Within r²SCAN, Al3Nb (I4/mmm) (D022 structure, uniaxial tension along [100] at a constant hydrostatic pressure of 4 GPa, all other stress components relaxed, stress and strain measured from the hydrostatic state) (remark: past the first instability in r2SCAN) is found to have a stiffness of the softest long-wavelength acoustic wave (at 15% tensile strain) of 15.1 GPa.